Computed values

| compound | symmetry | case | functional | calculated Eg [eV] | lab value |
|---|---|---|---|---|---|
| Na₃Ba₃Sb₂Bi | P6̄2m, No. 189 | +2.4% [112̄0]/[0001] shear strain | hybrid DFT (HSE06) | 1.25 | - |
| Lu₂S₃ | R3̄m, No. 166 | (0001) biaxial strain, ε = -1% | vdW-DF-C09 | 2.03 | unstrained Lu2S3 (corundum, R-3c): band gap 3.18 eV |
| Ba2La2Cu2Se3S3 | Pm | - | B3PW91 | 2.14 | - |
| BiTiO₃ | R3̄c, No. 167 | - | vdW-DF3-opt2 | 0.00 | - |
| chalcopyrite AgGaS₂ | - | (100) biaxial strain, ε = -1.6% | hybrid DFT (HSE06) | 2.32 | unstrained AgGaS2 (chalcopyrite, I-42d): band gap 2.68 eV |
| ZrTi₃B₂ | P1̄, No. 2 | +1.5% biaxial strain in (100), no Poisson relaxation | r²SCAN+D3(BJ)-ATM | 0.00 | - |
| BeHg₂ZnTe₄ | P4̄m2, No. 115 | - | HSE12 | 1.51 | - |
| Rb2CuAuI6 | I4/mmm | - | TASK | 0.91 | - |
| LiLu₂NbO₆ | P2₁/c, No. 14 | - | HISS+SOC | 6.03 | - |
| MgCd₃S₃Te | P3m1, No. 156 | at the lattice parameters of MgZn₃S₃Te | hybrid DFT (HSE06) | 0.90 | - |
| orthorhombic I | - | - | GW (G0W0 from r²SCAN) | 1.67 | band gap 1.25 eV (bulk crystalline iodine) |
| C₂ZnN₂Se₂ | C2/m, No. 12 | at p = 0.5 GPa | DFT (LDA) | 1.00 | - |